Simulation summary

compound	case	theory	remark	shortest distance from Ga to N [Å]	mean change in the bond vectors far from the dopants [Å]
substrate-free film of 6 cation layers cut parallel to (10-10) from a wurtzite-type ZnO crystal (P63mc)	2×1 cell, bare, 1 Ga on Zn sites and 1 N on O sites per 34 Å² cell, dopants in the middle layers	r2SCAN+rVV10	not checked against measurements	1.84	0.01